First-principles data

Q: What does HSE06+BSE give for KScMnCl6 (space group P312)?
A: The binding energy of the lowest direct exciton is 1.663 eV, the energy of the lowest bright exciton is 3.359 eV and the refractive index at 589 nm with excitons is 1.759.

Task: estimate the EAM (force field) result for MoAg2 (space group R-3m).
Answer: shear modulus (Hill average) 33.64 GPa, Young's modulus (Hill average) 91.36 GPa, elastic constant C11 166.8 GPa, elastic constant C12 98.21 GPa, elastic constant C13 64.00 GPa and elastic constant C33 180.2 GPa

Task: estimate the SCAN0 result for scheelite strontium tungsten oxide (space group No. 88) (uniaxial strain ε = +0.8% along [110]).
Answer: calculated band gap 7.09 eV

Q: What does r2SCAN give for Pb3Se4 (space group No. 55)?
A: The lowest optical phonon at the zone centre (negative if imaginary) is 17.67 cm⁻¹.

Q: What does r2SCAN-L give for KVF2Cl2 (space group No. 123)?
A: The volume is 20.2 Å³/atom.

Q: What does HSE06 give for HfZr2VN4 (space group No. 10)?
A: The calculated band gap is 0.00 eV.

Task: estimate the r2SCAN result for GaAlSb2 (space group No. 12) (remark: doubtful: the gap is so narrow that the bands may be inverted).
Answer: mean electron mass 0.17 m_e

Task: estimate the PBEsol+D3 result for Sr2AuP (space group R-3m) (remark: doubtful: it relaxed to a cell whose proportions differ from the given one's by over 8%).
Answer: shear modulus (Hill average) 14.66 GPa, Young's modulus (Hill average) 37.36 GPa, elastic constant C11 76.20 GPa, elastic constant C12 20.81 GPa and elastic constant C13 34.17 GPa

Task: estimate the SevenNet-l3i5 (machine-learned potential) result for Cs5AuO2S (space group No. 123) (remark: without LO-TO splitting).
Answer: top optical phonon 539 cm-1

Task: estimate the optB88-vdW result for GaAsSSe3 (space group No. 1).
Answer: energy of formation -0.24 eV/atom

Q: What does PBEsol give for MoWFe8 (space group Cmmm) (remark: doubtful: it relaxed to a cell whose proportions differ from the given one's by over 8%)?
A: The energy of mixing from MoFe4 and WFe4 in the I4/mmm structure is 0.179 meV/atom, the Poisson's ratio (Hill average) is 0.337, the longitudinal speed of sound in a polycrystal is 5.847 km/s, the transverse speed of sound in a polycrystal is 2.898 km/s and the elastic Debye temperature is 424.7 K.

Q: What does HSE06 give for Ba2Au3Si (space group No. 25)?
A: The density of states within about 0.2 eV of the Fermi level is 0.410 states/eV per atom.

Q: What does LDA give for Ga2SSe2 (space group No. 9)?
A: The hole mass (harmonic mean over directions) is 0.488 m_e.

Q: What does HSE06 give for Sr2Mg5Ga3 (space group No. 38) (remark: doubtful: the cell and its end members may not have kept one structure)?
A: The energy of mixing from SrGa4 and SrMg4 in the I4/mmm structure is -95.78 meV/atom.

Q: What does PBEsol give for Pd2P4S5O7 (space group No. 1)?
A: The mean electronic relative permittivity is 5.229 and the long-wavelength refractive index (mean over directions) is 2.287.

Task: estimate the r2SCAN result for TaW (space group No. 129) (remark: without LO-TO splitting).
Answer: top optical phonon 204 cm-1